Formula; Space group; Theory; Result
MgMn2Pd3; P2/m, monoclinic; r²SCAN; mean atomic volume 15.1 Å^3/atom
NaFe4In2SbO12; Pmma, orthorhombic; r2SCANh; ΔEf -1.78 eV atom⁻¹
ordered CdTe0.5Se0.5; I-42d, tetragonal; HSE; calculated electronic band gap 1.47 eV
NiZrN2; P3m1; r²SCAN; mean atomic volume 12.1 Å^3/atom
Al2Ge2O7; P-1; HSE; calculated direct band gap 5.53 eV
Li4OCl2; I4/mmm; r²SCAN; magnetic moment 0.00 Bohr magnetons per atom
Zn3AlCrN4; P21/c, monoclinic; r2SCAN+rVV10; "maximum magnetic moment on an individual atom 2.53 μ_B; net magnetization 0.00 T; FM stabilisation energy against the most favourable competing order -4 meV per magnetic atom"
LiBe2AlO4; R-3m; r²SCAN; "density 3.22 g/cm^3; energy above the lowest-energy combination of other phases 35 meV atom⁻¹; E_coh 5.95 eV atom⁻¹"